## Si(100)-(2×1), with one H on each dimer atom, band of the bend of SiH bonded to three Si (mixed with the symmetric Si-C stretch of CH3 bonded to Si; 3 modes per cell) at the reacting site after the step Si-H* + SiMe3Cl → Si-SiMe3* + HCl, 1.2 nm² cell
rev-vdW-DF2 results
remark: not checked against measurements; the product may have lower forms
infrared intensity (per cell, field normal to the surface): 5.1 km/mol